Simulation summary

RhRu3Ni2 [Pm] was studied in HSEsol (remark: doubtful: a missing or small moment may come from starting with too little spin, or none), where its density of states within about 0.4 eV of the Fermi level equals 0.822 states/eV per atom.

A neutral Si monovacancy in C2SiV4 [#63] (42-atom cell) was studied in r²SCAN+D3(BJ), where its density of states within about 0.4 eV of the Fermi level equals 0.587 states/eV per atom.